Calculated properties

hafnium lead carbide MAX phase, (0001) plane strained biaxially by +1.5% by DFT (PBEsol) => computed E_gap 0.00 eV
aluminum nitride (AlN) in F-43m by HSE06 hybrid DFT => computed E_gap 4.58 eV [measured: band gap = 5.34 eV (zincblende)]
GaSnSe3 in P-31m, -0.75% biaxial strain in the (0001) plane by rVV10 => computed E_gap 0.00 eV
TiZr2S2Se4 in C2/m, +1.5% biaxial strain in the (010) plane by HSE06+D3(BJ) => computed E_gap 0.84 eV
ZrRu₂Si in Fm-3m, -3% strain applied along the [001] axis by evGW0@r2SCAN => computed E_gap 0.42 eV
Cu₂TlAlSe₄ in I-4 by r2SCAN+SOC (remark: doubtful: the gap is so narrow that the bands may be crossed or inverted) => computed E_gap 0.04 eV
Ba₃PtO₄ in I4/mmm by HSE06 hybrid DFT => computed E_gap 3.05 eV
BiSbSTe₂ in Cm, -1% strain applied along the [010] axis by RS-DDH => computed E_gap 0.66 eV